Relaxed structures from a DFT study of a Ga vacancy near the interface of pseudomorphic Al0.25Ga0.75N on GaN(0001)

They can include metastable forms and reference structures, such as a clean host or a free molecule. Learned potentials proposed many of the starting structures, and made any amorphous part.

A periodic cell (Al20Ga139N160, charge -2, net moment 1 μB), relaxed in HSE06:
319
Lattice="12.7344 0 0 0 11.0283 0 0 0 25.7721" pbc="T T T"
N 0.001 1.84 0.704
N 3.186 1.84 0.653
N 6.369 1.841 0.705
N 9.549 1.838 0.663
N 1.59 4.599 0.7
N 4.78 4.595 0.705
N 7.957 4.593 0.713
N 11.143 4.595 0.708
N 0 7.35 0.659
N 3.184 7.353 0.703
N 6.368 7.352 0.666
N 9.55 7.353 0.712
N 1.594 10.107 0.697
N 4.776 10.107 0.697
N 7.961 10.108 0.71
N 11.138 10.107 0.7
Ga 1.605 0.918 1.346
Ga 4.769 0.921 1.344
Ga 7.962 0.923 1.349
Ga 11.138 0.919 1.337
Ga 3.183 3.671 1.344
Ga 9.552 3.669 1.349
Ga 1.588 6.439 1.349
Ga 7.952 6.435 1.348
Ga 11.151 6.437 1.348
Ga 0.001 9.185 1.343
Ga 6.364 9.186 1.347
Ga 0.004 3.679 1.35
Ga 6.363 3.674 1.364
Ga 4.777 6.436 1.35
Ga 3.185 9.191 1.356
Ga 9.551 9.191 1.359
N 1.603 0.916 3.279
N 4.78 0.913 3.273
N 7.963 0.919 3.296
N 11.141 0.914 3.28
N 0.005 3.681 3.289
N 3.18 3.686 3.274
N 6.365 3.673 3.306
N 9.554 3.67 3.299
N 1.59 6.443 3.295
N 4.778 6.435 3.294
N 7.957 6.429 3.298
N 11.145 6.431 3.296
N 3.193 9.191 3.281
N 6.37 9.186 3.294
N 9.549 9.187 3.303
N 12.723 9.187 3.273
Ga 0.028 1.823 3.896
Ga 9.558 1.829 3.947
Ga 1.601 4.599 3.941
Ga 7.957 4.588 3.945
Ga 11.151 4.591 3.944
Ga 9.553 7.347 3.941
Ga 6.363 7.352 3.946
Ga 4.768 10.115 3.942
Ga 7.957 10.108 3.943
Ga 11.152 10.105 3.939
Ga 3.185 1.84 3.993
Ga 6.353 1.829 3.954
Ga 4.764 4.592 3.954
Ga 0.004 7.365 3.956
Ga 3.184 7.368 3.954
Ga 1.593 10.111 3.99
N 3.312 1.932 5.837
N 12.519 1.963 5.803
N 1.574 9.96 5.835
N 6.396 1.828 5.899
N 9.555 1.826 5.899
N 1.602 4.611 5.891
N 4.8 4.628 5.899
N 7.966 4.59 5.897
N 11.138 4.589 5.897
N 3.207 7.344 5.899
N 9.546 7.344 5.894
N 12.71 7.323 5.9
N 6.38 7.362 5.897
N 4.78 10.111 5.889
N 7.963 10.103 5.896
N 11.134 10.093 5.891
Ga 4.718 0.937 6.515
Ga 7.957 0.913 6.533
Ga 3.192 3.644 6.519
Ga 6.356 3.664 6.52
Ga 9.555 3.664 6.53
Ga 4.782 6.442 6.533
Ga 7.955 6.428 6.529
Ga 11.139 6.426 6.534
Ga 1.602 6.452 6.521
Ga 0.036 9.204 6.521
Ga 3.14 9.236 6.515
Ga 6.354 9.202 6.528
Ga 9.551 9.181 6.531
Ga 11.133 0.874 6.559
Ga 0.033 3.714 6.557
N 4.778 0.921 8.487
N 7.959 0.918 8.493
N 11.133 0.915 8.499
N 3.188 3.691 8.49
N 6.368 3.676 8.489
N 9.549 3.673 8.491
N 12.731 3.687 8.5
N 1.591 6.436 8.488
N 4.78 6.438 8.496
N 7.958 6.432 8.49
N 11.134 6.429 8.494
N 3.184 9.189 8.49
N 6.366 9.194 8.491
N 9.547 9.189 8.494
N 12.724 9.181 8.491
N 1.575 0.929 8.681
Ga 0.025 1.824 9.111
Ga 3.145 1.824 9.072
Ga 6.354 1.832 9.11
Ga 9.55 1.834 9.121
Ga 1.602 4.595 9.117
Ga 4.769 4.595 9.112
Ga 7.956 4.592 9.115
Ga 11.142 4.594 9.123
Ga 0.001 7.357 9.111
Ga 3.181 7.364 9.109
Ga 6.364 7.358 9.115
Ga 9.549 7.351 9.12
Ga 4.761 10.12 9.107
Ga 7.954 10.11 9.118
Ga 11.154 10.105 9.122
Ga 1.585 10.151 9.076
N 6.37 1.837 11.082
N 9.543 1.839 11.082
N 3.205 1.855 11.092
N 12.702 1.854 11.112
N 1.592 4.599 11.087
N 4.777 4.602 11.083
N 7.96 4.598 11.082
N 11.133 4.601 11.087
N 3.185 7.346 11.082
N 12.728 7.347 11.079
N 6.369 7.356 11.079
N 9.547 7.352 11.085
N 1.586 10.084 11.099
N 4.777 10.111 11.083
N 7.955 10.111 11.085
N 11.14 10.111 11.089
Ga 1.593 0.921 11.638
Ga 4.768 0.925 11.704
Ga 7.956 0.922 11.71
Ga 11.137 0.923 11.717
Ga 3.186 3.672 11.706
Ga 6.363 3.675 11.695
Ga 9.548 3.674 11.711
Ga 12.73 3.679 11.704
Ga 1.589 6.436 11.706
Ga 4.775 6.436 11.706
Ga 7.954 6.435 11.71
Ga 11.142 6.436 11.71
Ga 0.004 9.187 11.709
Ga 3.176 9.191 11.693
Ga 6.361 9.193 11.707
Ga 9.549 9.193 11.7
N 1.619 0.938 13.657
N 4.748 0.935 13.682
N 7.987 0.937 13.681
N 11.104 0.935 13.689
N 3.182 3.649 13.683
N 9.548 3.642 13.681
N 6.366 3.677 13.654
N 12.731 3.684 13.664
N 1.56 6.454 13.68
N 4.806 6.452 13.679
N 7.927 6.45 13.68
N 11.168 6.452 13.681
N 3.186 9.189 13.658
N 6.367 9.156 13.679
N 9.546 9.19 13.657
N 12.727 9.154 13.685
Ga 0.005 1.837 14.269
Al 3.177 1.837 14.254
Ga 6.364 1.84 14.284
Al 9.548 1.838 14.275
Ga 1.59 4.598 14.284
Ga 4.774 4.596 14.283
Ga 7.955 4.594 14.285
Ga 11.142 4.596 14.287
Ga 3.182 7.356 14.283
Al 6.365 7.354 14.271
Ga 9.548 7.355 14.286
Al 12.732 7.354 14.273
Ga 1.591 10.117 14.266
Ga 4.772 10.11 14.283
Ga 7.958 10.11 14.285
Ga 11.139 10.108 14.286
N 3.182 1.839 16.164
N 9.547 1.84 16.175
N 6.366 1.875 16.249
N 12.733 1.874 16.242
N 1.56 4.58 16.249
N 4.806 4.579 16.248
N 7.927 4.579 16.248
N 3.182 7.387 16.248
N 6.366 7.353 16.172
N 9.548 7.388 16.249
N 12.732 7.352 16.174
N 1.62 10.093 16.24
N 4.745 10.092 16.248
N 7.987 10.093 16.249
N 11.169 4.579 16.251
N 11.109 10.092 16.25
Ga 1.597 0.924 16.835
Ga 4.764 0.925 16.838
Ga 7.963 0.924 16.845
Ga 11.136 0.925 16.84
Ga 3.182 3.667 16.838
Al 6.365 3.677 16.841
Ga 9.548 3.669 16.846
Al 12.733 3.675 16.837
Ga 1.584 6.438 16.843
Ga 4.78 6.438 16.843
Ga 7.95 6.438 16.845
Ga 11.148 6.438 16.845
Ga 0 9.184 16.839
Al 3.18 9.192 16.835
Ga 6.365 9.183 16.844
Al 9.549 9.191 16.842
N 6.366 3.677 18.735
N 12.732 3.677 18.733
N 3.182 9.191 18.732
N 9.549 9.19 18.736
N 1.623 0.939 18.799
N 4.741 0.939 18.801
N 7.99 0.938 18.805
N 11.108 0.939 18.802
N 3.183 3.639 18.801
N 9.549 3.639 18.806
N 1.558 6.453 18.804
N 4.807 6.453 18.803
N 7.925 6.452 18.805
N 11.173 6.453 18.805
N 6.366 9.153 18.804
N 12.733 9.153 18.802
Ga -0.001 1.846 19.403
Al 3.182 1.839 19.402
Ga 6.365 1.846 19.405
Al 9.55 1.839 19.405
Ga 1.584 4.591 19.403
Ga 4.78 4.592 19.405
Ga 7.951 4.592 19.408
Ga 11.148 4.592 19.406
Al -0.001 7.354 19.404
Ga 3.182 7.361 19.404
Al 6.366 7.353 19.406
Ga 9.549 7.36 19.408
Ga 1.597 10.107 19.402
Ga 4.767 10.106 19.403
Ga 7.964 10.106 19.407
Ga 11.135 10.106 19.405
N 3.183 1.839 21.29
N 9.55 1.839 21.294
N 6.367 7.352 21.294
N 12.733 7.353 21.292
N -0.001 1.876 21.361
N 6.367 1.876 21.362
N 1.558 4.577 21.361
N 4.807 4.577 21.362
N 7.926 4.577 21.365
N 11.174 4.577 21.363
N 3.183 7.39 21.36
N 9.549 7.39 21.365
N 1.623 10.091 21.36
N 4.743 10.091 21.36
N 7.99 10.091 21.363
N 11.109 10.091 21.362
Ga 1.599 0.924 21.968
Ga 4.767 0.924 21.968
Ga 7.966 0.924 21.971
Ga 11.134 0.924 21.97
Al -0.001 3.676 21.97
Ga 3.183 3.668 21.969
Al 6.366 3.677 21.972
Ga 9.55 3.668 21.973
Ga 1.584 6.438 21.968
Ga 4.782 6.438 21.971
Ga 7.95 6.438 21.974
Ga 11.149 6.438 21.972
Ga -0.001 9.182 21.969
Al 3.183 9.191 21.968
Ga 6.366 9.182 21.971
Al 9.549 9.19 21.972
N 1.626 0.94 23.917
N 4.742 0.94 23.918
N 7.993 0.939 23.922
N 11.107 0.94 23.921
N 3.184 3.638 23.919
N 9.55 3.637 23.924
N -0.001 3.677 23.859
N 6.367 3.677 23.86
N 1.557 6.455 23.918
N 4.81 6.454 23.921
N 7.924 6.452 23.926
N 11.176 6.453 23.923
N 6.368 9.15 23.921
N -0.001 9.15 23.919
N 3.184 9.19 23.855
N 9.549 9.189 23.86
Ga 0.001 1.843 24.534
Al 3.184 1.839 24.539
Ga 6.367 1.844 24.535
Al 9.55 1.838 24.543
Ga 1.587 4.595 24.532
Ga 4.78 4.593 24.535
Ga 7.953 4.591 24.54
Ga 11.147 4.593 24.536
Al 0 7.352 24.542
Ga 3.183 7.358 24.534
Al 6.366 7.352 24.546
Ga 9.55 7.357 24.538
Ga 1.597 10.107 24.531
Ga 4.77 10.107 24.531
Ga 7.963 10.107 24.537
Ga 11.137 10.106 24.531

A periodic cell (Al20Ga139N160, charge -3), relaxed in HSE06:
319
Lattice="12.7344 0 0 0 11.0283 0 0 0 25.7721" pbc="T T T"
N -0.001 1.842 0.697
N 3.183 1.84 0.653
N 6.367 1.842 0.705
N 9.548 1.84 0.66
N 1.589 4.6 0.698
N 4.778 4.595 0.706
N 7.956 4.593 0.714
N 11.141 4.596 0.706
N -0.001 7.351 0.659
N 3.182 7.354 0.703
N 6.366 7.352 0.666
N 9.55 7.354 0.711
N 1.592 10.109 0.697
N 4.775 10.108 0.697
N 7.96 10.109 0.709
N 11.137 10.108 0.697
Ga 1.596 0.923 1.364
Ga 4.764 0.922 1.351
Ga 7.963 0.925 1.357
Ga 11.14 0.922 1.351
Ga 0.002 3.676 1.365
Ga 3.179 3.67 1.352
Ga 6.362 3.674 1.371
Ga 9.553 3.668 1.358
Ga 1.585 6.438 1.357
Ga 4.775 6.436 1.357
Ga 7.953 6.436 1.355
Ga 11.151 6.436 1.357
Ga 0 9.188 1.351
Ga 3.181 9.194 1.363
Ga 6.363 9.187 1.353
Ga 9.553 9.193 1.366
N 1.592 0.922 3.28
N 4.777 0.913 3.275
N 7.959 0.921 3.297
N 11.135 0.913 3.275
N 0.004 3.689 3.284
N 3.177 3.686 3.276
N 6.363 3.673 3.309
N 9.553 3.671 3.301
N 1.589 6.447 3.297
N 4.776 6.434 3.297
N 7.956 6.43 3.3
N 11.143 6.434 3.297
N 3.193 9.192 3.283
N 6.369 9.186 3.296
N 9.546 9.188 3.304
N 12.722 9.19 3.275
Ga 1.591 4.597 3.949
Ga 9.554 7.35 3.948
Ga 4.766 10.116 3.946
Ga 7.957 10.112 3.947
Ga 11.152 10.116 3.946
Ga 0.014 1.833 4
Ga 3.167 1.834 4.003
Ga 6.35 1.827 3.961
Ga 9.566 1.828 3.964
Ga 4.758 4.587 3.961
Ga 7.959 4.586 3.951
Ga 11.156 4.587 3.961
Ga 0.002 7.371 3.964
Ga 3.18 7.37 3.961
Ga 6.362 7.351 3.951
Ga 1.59 10.127 4
N 3.336 1.933 5.838
N 12.579 1.933 5.836
N 1.59 9.931 5.836
N 6.393 1.824 5.903
N 9.523 1.825 5.905
N 1.591 4.611 5.894
N 4.796 4.624 5.903
N 7.958 4.593 5.901
N 11.119 4.624 5.903
N 3.209 7.331 5.903
N 12.706 7.332 5.905
N 6.377 7.36 5.9
N 9.538 7.36 5.899
N 4.784 10.105 5.893
N 7.957 10.104 5.898
N 11.133 10.105 5.893
Ga 4.725 0.934 6.516
Ga 7.957 0.916 6.533
Ga 11.191 0.934 6.516
Ga 0.009 3.637 6.513
Ga 3.172 3.638 6.514
Ga 6.353 3.66 6.519
Ga 9.562 3.66 6.519
Ga 1.591 6.443 6.517
Ga 4.781 6.434 6.532
Ga 7.958 6.43 6.527
Ga 11.134 6.434 6.532
Ga 0.034 9.221 6.516
Ga 3.147 9.22 6.515
Ga 6.358 9.2 6.529
Ga 9.558 9.2 6.528
N 4.784 0.917 8.493
N 7.957 0.916 8.5
N 11.131 0.917 8.493
N 3.187 3.69 8.492
N 6.368 3.674 8.493
N 9.547 3.674 8.491
N 12.728 3.689 8.494
N 1.591 6.436 8.491
N 4.782 6.435 8.499
N 7.958 6.433 8.493
N 11.133 6.435 8.499
N 3.19 9.182 8.495
N 6.368 9.191 8.495
N 9.547 9.191 8.497
N 12.725 9.182 8.493
N 1.59 0.92 8.761
Ga 0.024 1.826 9.076
Ga 3.157 1.827 9.074
Ga 6.358 1.831 9.109
Ga 9.557 1.832 9.107
Ga 1.591 4.589 9.102
Ga 4.767 4.592 9.108
Ga 7.959 4.59 9.109
Ga 11.146 4.592 9.108
Ga 0 7.359 9.104
Ga 3.181 7.357 9.106
Ga 6.365 7.356 9.113
Ga 9.55 7.354 9.116
Ga 1.589 10.138 9.077
Ga 4.762 10.117 9.107
Ga 7.957 10.111 9.116
Ga 11.155 10.117 9.107
N 6.373 1.836 11.086
N 9.543 1.839 11.081
N 3.217 1.859 11.103
N 12.698 1.856 11.108
N 1.593 4.598 11.085
N 4.779 4.602 11.085
N 7.96 4.598 11.083
N 11.131 4.602 11.085
N 3.187 7.343 11.085
N 12.728 7.345 11.08
N 6.37 7.355 11.082
N 9.546 7.352 11.087
N 1.588 10.071 11.108
N 4.779 10.11 11.088
N 7.955 10.111 11.088
N 11.141 10.11 11.088
Ga 1.592 0.921 11.597
Ga 4.772 0.925 11.705
Ga 7.96 0.922 11.704
Ga 11.139 0.925 11.706
Ga 3.185 3.675 11.703
Ga 6.365 3.675 11.691
Ga 9.55 3.672 11.702
Ga 12.73 3.677 11.692
Ga 1.588 6.433 11.699
Ga 4.777 6.434 11.703
Ga 7.956 6.434 11.705
Ga 11.142 6.434 11.703
Ga 0.002 9.185 11.705
Ga 3.179 9.187 11.693
Ga 6.363 9.192 11.705
Ga 9.552 9.194 11.694
N 1.622 0.938 13.647
N 4.752 0.934 13.686
N 7.988 0.937 13.682
N 11.105 0.934 13.687
N 9.548 3.642 13.68
N 3.184 3.651 13.685
N 6.367 3.676 13.655
N 12.732 3.685 13.661
N 7.928 6.45 13.68
N 1.56 6.454 13.679
N 4.807 6.452 13.681
N 11.169 6.452 13.681
N 3.189 9.187 13.661
N 6.369 9.155 13.681
N 9.547 9.19 13.657
N 12.727 9.153 13.686
Al 3.175 1.835 14.244
Ga 0.009 1.836 14.255
Ga 6.366 1.839 14.281
Al 9.55 1.838 14.27
Ga 1.589 4.598 14.279
Ga 4.775 4.595 14.28
Ga 7.956 4.593 14.28
Ga 11.143 4.595 14.28
Ga 3.182 7.355 14.279
Al 6.366 7.353 14.269
Ga 9.55 7.355 14.28
Al 12.733 7.354 14.268
Ga 1.592 10.12 14.255
Ga 4.774 10.109 14.281
Ga 7.959 10.11 14.281
Ga 11.14 10.109 14.28
N 3.182 1.838 16.159
N 9.548 1.84 16.173
N -0.001 1.874 16.236
N 6.367 1.875 16.249
N 1.56 4.579 16.248
N 4.807 4.579 16.248
N 7.927 4.579 16.247
N 11.169 4.579 16.248
N 3.183 7.386 16.248
N 6.367 7.353 16.172
N 9.549 7.388 16.247
N 12.733 7.351 16.172
N 1.621 10.093 16.236
N 4.746 10.092 16.249
N 7.988 10.093 16.248
N 11.109 10.092 16.249
Ga 1.597 0.923 16.828
Ga 4.764 0.925 16.834
Ga 7.965 0.924 16.842
Ga 11.138 0.925 16.834
Al -0.001 3.674 16.831
Ga 3.182 3.666 16.834
Al 6.366 3.677 16.838
Ga 9.549 3.669 16.841
Ga 1.584 6.437 16.84
Ga 4.781 6.438 16.841
Ga 7.951 6.438 16.842
Ga 11.148 6.438 16.841
Ga 0.002 9.185 16.833
Al 3.18 9.192 16.831
Ga 6.366 9.183 16.842
Al 9.55 9.191 16.839
N 6.367 3.677 18.734
N 12.732 3.677 18.729
N 3.182 9.191 18.729
N 9.549 9.19 18.734
N 1.623 0.939 18.795
N 4.742 0.939 18.798
N 7.99 0.938 18.803
N 11.108 0.939 18.798
N 3.183 3.639 18.798
N 9.549 3.639 18.803
N 1.558 6.453 18.801
N 4.807 6.453 18.802
N 7.925 6.452 18.803
N 11.173 6.453 18.802
N -0.001 9.153 18.798
N 6.366 9.153 18.803
Ga -0.001 1.846 19.4
Al 3.182 1.839 19.399
Ga 6.365 1.846 19.404
Al 9.55 1.839 19.403
Ga 1.584 4.591 19.401
Ga 4.78 4.592 19.404
Ga 7.951 4.592 19.407
Ga 11.149 4.592 19.404
Al -0.001 7.354 19.402
Ga 3.182 7.361 19.403
Al 6.366 7.353 19.405
Ga 9.549 7.36 19.407
Ga 1.597 10.107 19.4
Ga 4.766 10.107 19.402
Ga 7.964 10.106 19.406
Ga 11.136 10.107 19.402
N 3.183 1.839 21.287
N 9.549 1.839 21.291
N 6.367 7.352 21.293
N 12.732 7.353 21.289
N 6.366 1.877 21.36
N 12.733 1.877 21.356
N 1.558 4.577 21.357
N 4.807 4.577 21.36
N 7.925 4.577 21.362
N 11.173 4.577 21.36
N 3.183 7.39 21.358
N 9.549 7.39 21.362
N 1.623 10.091 21.356
N 4.742 10.091 21.358
N 7.99 10.091 21.361
N 11.108 10.091 21.358
Ga 1.598 0.924 21.968
Ga 4.766 0.925 21.97
Ga 7.966 0.924 21.973
Ga 11.134 0.925 21.97
Al -0.001 3.677 21.97
Ga 3.182 3.668 21.97
Al 6.366 3.677 21.973
Ga 9.55 3.668 21.973
Ga 1.583 6.439 21.969
Ga 4.782 6.438 21.973
Ga 7.95 6.438 21.976
Ga 11.149 6.438 21.973
Ga -0.001 9.182 21.97
Al 3.182 9.191 21.969
Ga 6.366 9.182 21.973
Al 9.549 9.191 21.972
N 1.625 0.94 23.913
N 4.74 0.94 23.916
N 7.992 0.939 23.92
N 11.106 0.94 23.916
N 3.183 3.638 23.916
N 9.549 3.637 23.921
N 6.367 3.677 23.859
N 12.732 3.678 23.854
N 1.556 6.455 23.915
N 4.809 6.454 23.92
N 7.923 6.452 23.925
N 11.175 6.454 23.92
N 6.367 9.15 23.92
N 3.182 9.19 23.854
N 9.548 9.19 23.858
N 12.733 9.151 23.916
Ga 0 1.845 24.538
Al 3.181 1.839 24.544
Ga 6.365 1.844 24.541
Al 9.55 1.839 24.547
Ga 1.585 4.595 24.537
Ga 4.779 4.593 24.541
Ga 7.953 4.591 24.545
Ga 11.147 4.593 24.541
Al 0 7.353 24.546
Ga 3.181 7.359 24.539
Al 6.365 7.353 24.55
Ga 9.55 7.358 24.543
Ga 1.596 10.109 24.537
Ga 4.769 10.107 24.536
Ga 7.963 10.107 24.542
Ga 11.137 10.107 24.536
